First-principles data

HSE06 on r2SCAN geometries run on amorphous oxide with a metal composition of In:Ga:Zn = 1:3:6, H atom (neighbours Ga at 1.62 Å (which has 3 O), Zn at 1.72 Å (3 O); nearest O at 2.64 and 2.65 Å) at an O vacancy holding two H (charge +2; as one H on metal and a hydroxyl; the missing O was bonded to 1 Ga and 3 Zn; nearest metals Ga at 1.6 Å, Zn at 2.1 Å, Zn at 2.1 Å, Zn at 2.6 Å and In at 3.4 Å) (remark: such values missed their lab check, which had only other elements; a learned potential made the glass) finished: nuclear quadrupole coupling constant C_Q of ²H = 0.073 MHz, electric-field-gradient (EFG) asymmetry η = 0.38
r2SCAN run on amorphous oxide with a metal composition of In:Ga:Zn = 1:4:1, H atom (neighbours Ga at 1.57 Å (which has 4 O); nearest O at 2.34 and 2.44 Å) at interstitial H (charge -1; as H on metal; nearest metals Ga at 1.6 Å, Zn at 2.4 Å, Ga at 2.8 Å, Zn at 2.9 Å and Ga at 3.0 Å) (remark: such values missed their lab check, which had only other elements; a learned potential made the glass; usually not the lowest form at this charge) finished: nuclear quadrupole coupling constant C_Q of ²H = 0.069 MHz, electric-field-gradient (EFG) asymmetry η = 0.05
r2SCAN run on Ga2O3 in the amorphous state, H atom (of a hydroxyl; nearest O at 0.978 and 1.86 Å; its O has Ga at 1.92 Å (which has 3 O), Ga at 1.96 Å (5 O)) at interstitial H (charge -1; as a hydroxyl; nearest metals Ga at 2.5 Å, Ga at 2.5 Å, Ga at 2.8 Å, Ga at 2.9 Å and Ga at 3.1 Å) (remark: such values missed their lab check, which had only other elements; a learned potential made the glass; metals trap two of the electrons) finished: nuclear quadrupole coupling constant C_Q of ²H = 0.251 MHz, electric-field-gradient (EFG) asymmetry η = 0.04
HSE06 on r2SCAN geometries run on non-crystalline In-Zn oxide of metal composition In:Zn = 1:3, H atom (of a hydroxyl; nearest O at 0.982 and 1.98 Å; its O has Zn at 2.07 Å (which has 5 O), Zn at 2.17 Å (4 O), In at 2.21 Å (5 O)) at interstitial H (charge -1; as a hydroxyl; nearest metals In at 2.4 Å, In at 2.5 Å, Zn at 2.6 Å, Zn at 2.8 Å and In at 3.0 Å) (remark: such values missed their lab check, which had only other elements; a learned potential made the glass; it may ionize in a larger cell; metals trap two of the electrons, and in HSE06 such forms are almost never as stable as charge +1) finished: nuclear quadrupole coupling constant C_Q of ²H = 0.248 MHz, electric-field-gradient (EFG) asymmetry η = 0.11
HSE06 on r2SCAN geometries run on amorphous Ga-Zn oxide (Ga:Zn = 1:5), H atom (neighbours Zn at 1.77 Å (which has 4 O), Zn at 1.78 Å (4 O); nearest O at 2.58 and 2.59 Å) at interstitial H (charge -1; as H on metal; nearest metals Zn at 1.8 Å, Zn at 1.8 Å, Zn at 2.6 Å, Zn at 2.8 Å and Zn at 2.8 Å) (remark: such values missed their lab check, which had only other elements; a learned potential made the glass; usually not the lowest form at this charge) finished: nuclear quadrupole coupling constant C_Q of ²H = 0.055 MHz, electric-field-gradient (EFG) asymmetry η = 0.11
HSE06 on r2SCAN geometries run on non-crystalline Ga-Zn oxide of metal composition Ga:Zn = 2:1, H atom (of a hydroxyl; nearest O at 1.005 and 1.60 Å; its O has Ga at 1.86 Å (which has 3 O), Zn at 2.05 Å (4 O)) at an O vacancy holding two H (charge +2; as one H on metal and a hydroxyl; the missing O was bonded to 2 Ga and 2 Zn; nearest metals Ga at 1.7 Å, Ga at 2.3 Å, Zn at 2.4 Å, Zn at 2.5 Å and Ga at 3.5 Å) (remark: such values missed their lab check, which had only other elements; a learned potential made the glass) finished: nuclear quadrupole coupling constant C_Q of ²H = 0.179 MHz, electric-field-gradient (EFG) asymmetry η = 0.12
r2SCAN run on non-crystalline Ga-Zn oxide of metal composition Ga:Zn = 1:2, H atom (neighbours Zn at 1.70 Å (which has 3 O), Ga at 1.72 Å (4 O); nearest O at 2.50 and 2.55 Å) at interstitial H (charge -1; as H on metal; nearest metals Zn at 1.7 Å, Ga at 1.7 Å, Ga at 2.7 Å, Zn at 2.8 Å and Zn at 3.1 Å) (remark: such values missed their lab check, which had only other elements; a learned potential made the glass; usually not the lowest form at this charge) finished: nuclear quadrupole coupling constant C_Q of ²H = 0.065 MHz, electric-field-gradient (EFG) asymmetry η = 0.24
HSE06 on r2SCAN geometries run on non-crystalline In-Ga oxide of metal composition In:Ga = 1:1, H atom (of a hydroxyl; nearest O at 0.971 and 1.90 Å; its O has Ga at 1.99 Å (which has 5 O), In at 2.29 Å (6 O)) at interstitial H (charge -1; as a hydroxyl; nearest metals Ga at 2.4 Å, In at 2.5 Å, In at 2.6 Å, Ga at 3.1 Å and In at 3.2 Å) (remark: such values missed their lab check, which had only other elements; a learned potential made the glass; metals trap two of the electrons, and in HSE06 such forms are almost never as stable as charge +1; includes a lasting rearrangement of the glass) finished: nuclear quadrupole coupling constant C_Q of ²H = 0.277 MHz, electric-field-gradient (EFG) asymmetry η = 0.02
LAK on r2SCAN geometries run on In2O3 in the amorphous state, H atom (neighbours In at 1.87 Å (which has 5 O), In at 2.08 Å (3 O), In at 2.38 Å (5 O); nearest O at 2.48 and 2.66 Å) at an O vacancy holding one H (charge -1; as H on metal; the missing O was bonded to 3 In; nearest metals In at 1.7 Å, In at 1.9 Å, In at 2.2 Å, In at 3.3 Å and In at 3.7 Å) (remark: such values missed their lab check, which had only other elements; a learned potential made the glass; the structure isn't a minimum in HSE06; it may ionize in a larger cell; metals trap two of the electrons, and in HSE06 such forms are almost never as stable as charge +1) finished: nuclear quadrupole coupling constant C_Q of ²H = 0.041 MHz, electric-field-gradient (EFG) asymmetry η = 0.47
r2SCAN run on non-crystalline In-Zn oxide of metal composition In:Zn = 5:1, H atom (neighbours In at 1.91 Å (which has 5 O), In at 1.94 Å (5 O); nearest O at 2.67 and 2.80 Å) at interstitial H (charge -1; as H on metal; nearest metals In at 1.9 Å, In at 1.9 Å, In at 3.2 Å, In at 3.2 Å and In at 3.5 Å) (remark: such values missed their lab check, which had only other elements; a learned potential made the glass; usually not the lowest form at this charge; includes a lasting rearrangement of the glass) finished: nuclear quadrupole coupling constant C_Q of ²H = 0.057 MHz, electric-field-gradient (EFG) asymmetry η = 0.17
LAK on r2SCAN geometries run on amorphous oxide with a metal composition of In:Ga:Zn = 2:1:2, H atom (neighbours Zn at 1.64 Å (which has 3 O), In at 2.07 Å (4 O); nearest O at 2.56 and 2.57 Å) at interstitial H (charge -1; as H on metal; nearest metals Zn at 1.6 Å, In at 2.1 Å, In at 2.6 Å, In at 3.0 Å and In at 3.4 Å) (remark: such values missed their lab check, which had only other elements; a learned potential made the glass; usually not the lowest form at this charge) finished: nuclear quadrupole coupling constant C_Q of ²H = 0.039 MHz, electric-field-gradient (EFG) asymmetry η = 0.75
r2SCAN run on non-crystalline In-Zn oxide of metal composition In:Zn = 1:5, H atom (of a hydroxyl; nearest O at 0.982 and 1.91 Å; its O has Zn at 2.07 Å (which has 4 O), Zn at 2.10 Å (4 O), In at 2.20 Å (5 O)) at interstitial H (charge -1; as a hydroxyl; nearest metals Zn at 2.3 Å, Zn at 2.3 Å, Zn at 2.6 Å, In at 2.6 Å and In at 2.6 Å) (remark: such values missed their lab check, which had only other elements; a learned potential made the glass; metals trap two of the electrons, and in HSE06 such forms are almost never as stable as charge +1) finished: nuclear quadrupole coupling constant C_Q of ²H = 0.244 MHz, electric-field-gradient (EFG) asymmetry η = 0.03
HSE06 on r2SCAN geometries run on amorphous Ga-Zn oxide (Ga:Zn = 5:1), H atom (of a hydroxyl; nearest O at 0.972 and 2.17 Å; its O has Ga at 1.89 Å (which has 4 O), Ga at 1.92 Å (4 O)) at interstitial H (charge +1; as a hydroxyl; nearest metals Ga at 2.4 Å, Ga at 2.5 Å, Ga at 2.9 Å, Ga at 3.1 Å and Zn at 3.3 Å) (remark: such values missed their lab check, which had only other elements; a learned potential made the glass) finished: nuclear quadrupole coupling constant C_Q of ²H = 0.277 MHz, electric-field-gradient (EFG) asymmetry η = 0.10
r2SCAN run on amorphous In-Ga-Zn oxide (In:Ga:Zn = 1:1:2), H atom (neighbours Ga at 1.61 Å (which has 3 O), Zn at 1.87 Å (3 O); nearest O at 2.77 and 2.78 Å) at an O vacancy holding two H (charge 0; as two H on metals; the missing O was bonded to 1 Ga and 2 Zn; nearest metals Ga at 1.9 Å, Zn at 1.9 Å, Zn at 2.1 Å, Zn at 3.1 Å and Ga at 3.3 Å) (remark: such values missed their lab check, which had only other elements; a learned potential made the glass) finished: nuclear quadrupole coupling constant C_Q of ²H = 0.075 MHz, electric-field-gradient (EFG) asymmetry η = 0.14
LAK on r2SCAN geometries run on non-crystalline In-Ga oxide of metal composition In:Ga = 1:5, H atom (neighbours Ga at 1.59 Å (which has 3 O), Ga at 1.96 Å (4 O); nearest O at 2.20 and 2.61 Å) at an O vacancy holding one H (charge +1; as H on metal; the missing O was bonded to 3 Ga; nearest metals Ga at 1.8 Å, Ga at 1.9 Å, Ga at 2.2 Å, Ga at 3.6 Å and Ga at 3.8 Å) (remark: such values missed their lab check, which had only other elements; a learned potential made the glass) finished: nuclear quadrupole coupling constant C_Q of ²H = 0.077 MHz, electric-field-gradient (EFG) asymmetry η = 0.34
r2SCAN run on non-crystalline In-Ga oxide of metal composition In:Ga = 1:2, H atom (neighbours Ga at 1.64 Å (which has 4 O), In at 1.96 Å (4 O); nearest O at 2.54 and 2.55 Å) at an O vacancy holding one H (charge +1; as H on metal; the missing O was bonded to 1 In and 2 Ga; nearest metals Ga at 1.9 Å, In at 2.2 Å, Ga at 2.3 Å, Ga at 3.1 Å and Ga at 3.7 Å) (remark: such values missed their lab check, which had only other elements; a learned potential made the glass) finished: nuclear quadrupole coupling constant C_Q of ²H = 0.091 MHz, electric-field-gradient (EFG) asymmetry η = 0.02
HSE06 on r2SCAN geometries run on non-crystalline In-Ga oxide of metal composition In:Ga = 3:1, H atom (neighbours In at 1.87 Å (which has 4 O), In at 2.18 Å (5 O), In at 2.19 Å (5 O); nearest O at 2.37 and 2.47 Å) at an O vacancy with one H 2.3 Å away (charge -1; as H on metal; the missing O was bonded to 3 In; the metals nearest to the vacant site are In at 1.3 Å, In at 2.0 Å, In at 2.5 Å, In at 3.7 Å and In at 3.8 Å) (remark: such values missed their lab check, which had only other elements; a learned potential made the glass; the structure isn't a minimum in HSE06; it may ionize in a larger cell; metals trap two of the electrons, and in HSE06 such forms are almost never as stable as charge +1) finished: nuclear quadrupole coupling constant C_Q of ²H = 0.031 MHz, electric-field-gradient (EFG) asymmetry η = 0.46
HSE06 on r2SCAN geometries run on amorphous oxide with a metal composition of In:Ga:Zn = 1:2:1, H atom (neighbours Ga at 1.62 Å (which has 4 O), Zn at 2.05 Å (4 O); nearest O at 2.63 and 2.72 Å) at an O vacancy holding two H (charge 0; as two H on metals; the missing O was bonded to 2 Ga and 1 Zn; nearest metals Ga at 1.7 Å, Zn at 2.6 Å, Ga at 2.6 Å, Ga at 3.1 Å and Ga at 3.1 Å) (remark: such values missed their lab check, which had only other elements; a learned potential made the glass; includes a lasting rearrangement of the glass) finished: nuclear quadrupole coupling constant C_Q of ²H = 0.058 MHz, electric-field-gradient (EFG) asymmetry η = 0.31
r2SCAN run on amorphous oxide with a metal composition of In:Ga:Zn = 1:3:2, H atom (neighbours Ga at 1.61 Å (which has 3 O), Zn at 1.84 Å (4 O); nearest O at 2.51 and 2.65 Å) at an O vacancy holding one H (charge +1; as H on metal; the missing O was bonded to 2 Ga and 2 Zn; nearest metals Zn at 1.7 Å, Ga at 1.9 Å, Ga at 2.3 Å, Zn at 2.4 Å and Ga at 3.4 Å) (remark: such values missed their lab check, which had only other elements; a learned potential made the glass) finished: nuclear quadrupole coupling constant C_Q of ²H = 0.072 MHz, electric-field-gradient (EFG) asymmetry η = 0.30
LAK on r2SCAN geometries run on amorphous oxide with a metal composition of In:Ga:Zn = 2:1:1, H atom (neighbours Ga at 1.63 Å (which has 3 O), In at 2.14 Å (5 O); nearest O at 2.59 and 2.60 Å) at an O vacancy holding one H (charge +1; as H on metal; the missing O was bonded to 1 In and 2 Ga; nearest metals Ga at 1.7 Å, Ga at 2.2 Å, In at 2.3 Å, In at 3.0 Å and Zn at 3.4 Å) (remark: such values missed their lab check, which had only other elements; a learned potential made the glass) finished: nuclear quadrupole coupling constant C_Q of ²H = 0.076 MHz, electric-field-gradient (EFG) asymmetry η = 0.17
HSE06 on r2SCAN geometries run on non-crystalline Ga-Zn oxide of metal composition Ga:Zn = 1:1, H atom (neighbours Ga at 1.66 Å (which has 3 O), Zn at 1.71 Å (2 O); nearest O at 2.83 and 2.92 Å) at an O vacancy holding one H (charge +1; as H on metal; the missing O was bonded to 2 Ga and 1 Zn; nearest metals Ga at 1.8 Å, Zn at 2.0 Å, Ga at 2.8 Å, Ga at 3.5 Å and Ga at 3.6 Å) (remark: such values missed their lab check, which had only other elements; a learned potential made the glass) finished: nuclear quadrupole coupling constant C_Q of ²H = 0.086 MHz, electric-field-gradient (EFG) asymmetry η = 0.17
HSE06 on r2SCAN geometries run on non-crystalline In-Zn oxide of metal composition In:Zn = 1:1, H atom (of a hydroxyl; nearest O at 1.009 and 1.64 Å; its O has In at 2.11 Å (which has 5 O), In at 2.28 Å (5 O), In at 2.36 Å (5 O)) at an O vacancy holding two H (charge +2; as one H on metal and a hydroxyl; the missing O was bonded to 3 In; nearest metals In at 1.9 Å, In at 2.3 Å, In at 2.7 Å, Zn at 3.3 Å and Zn at 3.4 Å) (remark: such values missed their lab check, which had only other elements; a learned potential made the glass; includes a lasting rearrangement of the glass) finished: nuclear quadrupole coupling constant C_Q of ²H = 0.179 MHz, electric-field-gradient (EFG) asymmetry η = 0.12
LAK on r2SCAN geometries run on amorphous oxide with a metal composition of In:Ga:Zn = 1:1:4, H atom (of a hydroxyl; nearest O at 0.987 and 1.90 Å; its O has Ga at 1.92 Å (which has 4 O), Zn at 2.11 Å (5 O), Zn at 2.19 Å (4 O)) at interstitial H (charge -1; as a hydroxyl; nearest metals Ga at 2.5 Å, Zn at 2.6 Å, Zn at 2.6 Å, Zn at 2.9 Å and Ga at 2.9 Å) (remark: such values missed their lab check, which had only other elements; a learned potential made the glass; it may ionize in a larger cell; metals trap two of the electrons, and in HSE06 such forms are almost never as stable as charge +1) finished: nuclear quadrupole coupling constant C_Q of ²H = 0.228 MHz, electric-field-gradient (EFG) asymmetry η = 0.04
HSE06 on r2SCAN geometries run on amorphous oxide with a metal composition of In:Ga:Zn = 4:1:1, H atom (of a hydroxyl; nearest O at 0.968 and 2.10 Å; its O has Zn at 1.98 Å (which has 4 O), In at 2.17 Å (6 O)) at interstitial H (charge -1; as a hydroxyl; nearest metals Zn at 2.4 Å, In at 2.7 Å, In at 3.1 Å, Ga at 3.1 Å and Ga at 3.2 Å) (remark: such values missed their lab check, which had only other elements; a learned potential made the glass; it may ionize in a larger cell; metals trap two of the electrons, and in HSE06 such forms are almost never as stable as charge +1; includes a lasting rearrangement of the glass) finished: nuclear quadrupole coupling constant C_Q of ²H = 0.300 MHz, electric-field-gradient (EFG) asymmetry η = 0.04